First-principles data

Crystal & Symmetry & Case & Functional & Result \\
\hline
sodium telluride & I4/mmm & - & PBE & static dielectric constant κ 8.0 \\
HfZrS4 & C2/m & sheet, 1 layer & HSE06@PBE & calculated smallest direct gap 2.099 eV \\